Calculated properties

Compound, Space group, Theory, Computed largest Eg near the Fermi energy [eV], Computed E_LUMO − E_HOMO [eV]
tetragonal HfGeO₄, "P4/nbm, No. 125", DSH, 7.145, 7.145
tetragonal SiS₂, "I4̄2d, No. 122", TASK, 4.298, 4.298